compound & symmetry & case & method & remark & result \\
\hline
densified amorphous SiO2 & - & one Ne atom, at one cell's lowest site, centred 2.77 Å from the nearest atom of the undisturbed glass, closest contact Ne to O 2.79 Å, at rest & r²SCAN+rVV10 & the glass is a bond-switching model & maximum guest harmonic frequency in the frozen-host approximation 110 cm^-1; ω_harm of the guest (2nd highest mode, fixed host) 90 cm^-1; rigid-host harmonic frequency ω of guest mode 3 (in descending order of frequency) 70 cm^-1 \\
gaseous MoCl4(OEt) & - & name: tetrachloro(ethoxo)molybdenum & ωB97M-V//ωB97X-D3(BJ) & - & Mo 4d contribution to the orbital from which the electron is removed in vertical ionisation 60 %; Cl 3p contribution to the orbital from which the electron is removed in vertical ionisation 37 %; RMS radius of the orbital vacated by vertical ionization 1.7 angstrom \\
gaseous AsH(NH2) & - & name: amidohydridoarsenic & ωB97X-D3(BJ) & - & As–H distance (center to ligand) 1.522 angstrom; internuclear separation R(As–N) 1.829 angstrom; H-As-N bond angle 93 ° \\
clean α-Al2O3(0001) slab & - & W atom (bonded to 4 N, and to 2 O of the surface) of intact adsorbed W(NtBu)2(NMe2)2, coverage 0.73 per nm² & r²SCAN on r²SCAN+rVV10 geometries & less sure, as electrons probably drifted into a level that the hole pulls down & atoms-in-molecules (AIM) charge on W with the core vacancy present and its charge counted 2.19 e; core-hole-induced increase in the adsorbate's Bader electron count (overestimates CT) 0.31 \\
3C-SiC & F-43m, No. 216 & nitrogen-for-carbon substitution, charge +1, no free-carrier scattering, 1e20 defects/cm³ & HSE06 (partly with r²SCAN force constants) + T-matrix and Boltzmann transport & the same calculation in r2SCAN missed its lab check on dopants that give free carriers; the defect's scattering is probably a little low; the change in the bonds probably reaches beyond the atoms calculated & average inverse phonon lifetime due to defects at 2 THz 0.0013 ns⁻¹; average inverse phonon lifetime due to defects at 3 THz 0.0075 ns⁻¹; average inverse phonon lifetime due to defects at 4 THz 0.029 ns⁻¹; average inverse phonon lifetime due to defects at 6 THz 0.24 ns⁻¹; average inverse phonon lifetime due to defects at 8 THz 1.4 ns⁻¹; average inverse phonon lifetime due to defects at 12 THz 9.8 ns⁻¹ \\
interstitial Cl in a stack of a-SiO2 between Mo(110) electrodes, O-enriched by 1.8 per nm² & - & 1.9 Å from the electrode's outer plane at interface 1, 8.9×10¹³ per cm² & LAK & one site in one model; only its sign was checked against measurements & ΔSBH for electrons (positive = increase in effective work function) 0.04 eV \\
C54 TiSi2(001) / about 10 Å of melt-quenched TiN / C54 TiSi2(001) junction & - & the lowest in energy of 3 small samples, listed from the bottom up, close-packed rows parallel, with a the shortest axis and c the longest & PBEsol + Landauer transport & the same calculation in r2SCAN missed its lab check on sharp joins of pure metals; a learned potential made the glass & RA 5.73 fΩ m²; average probability of electron reflection 75.5 %; area-normalised Landauer conductance, G/A 0.1318 ×10¹⁵ S/m² \\
a-In2O3 & - & In atom (bonded to 6 O; 3.99 Å from the defect) at an O vacancy holding one H (charge +1; as H on metal; the missing O was bonded to 4 In; nearest metals In at 1.8 Å, In at 2.6 Å, In at 2.6 Å, In at 3.6 Å and In at 3.6 Å) & LAK on r²SCAN geometries & such values missed their lab check, which had only other elements; a learned potential made the glass; includes a lasting rearrangement of the glass & ¹¹⁵In NQCC (C_Q) 120 MHz \\
the gas-phase reaction AlH2(CH3O) → AlH(CH3O) + H & - & - & ωB97M-V//PBE0-D3(BJ) & not checked against measurements & heat of reaction, ΔH, at 298 K 359.8 kJ/mol \\
CH3C/CoAl(110), Al/Co-terminated surface & - & 0.91 nm² cell & rev-vdW-DF2 & the program warned about an electronic state & surface work function at 8.8 adsorbates/nm² 3.29 eV; Bader net charge per adsorbed species (mean) at 8.8/nm² -0.89 e \\
o-Hf0.5Zr0.5O2 (Pca2₁, polar) & - & (101) film at 0% biaxial strain, one quasi-random Hf16Zr16O64 cell, single domain, axis 1 the long one and 3 along the polarization as counted from fluorite & r²SCAN+rVV10 & - & clamped-ion piezoelectric constant e33 0.64 C m⁻²; ionic contribution to the piezoelectric coefficient e33 -2.16 C m⁻²; clamped-ion C33 439 GPa \\
interstitial H in amorphous In-Ga-Zn oxide (In:Ga:Zn = 2:1:1) & - & charge -1, with H bonded to Ga at 1.61 Å, and 2.53 Å from the nearest O & r2SCAN & a learned potential made the glass; this method's wavenumbers just missed their lab check & highest-frequency H vibrational mode (harmonic) 1748 cm^-1; Bader atomic charge of H -0.46 e \\